DFT results

When a Ga atom (bonded to 4 O; 2.49 Å from the defect) at interstitial H (charge -1; as H on metal; nearest metals Ga at 1.6 Å, Ga at 2.5 Å, In at 2.7 Å, Ga at 3.2 Å and Ga at 3.8 Å) in reduced-density amorphous InGaZnO₄ (ρ = 5.24 g cm⁻³) is calculated with LAK on r2SCAN geometries (remark: such values missed their lab check; a learned potential made the glass; usually not the lowest form at this charge), the nuclear quadrupole coupling constant C_Q of ⁷¹Ga is 14.0 MHz.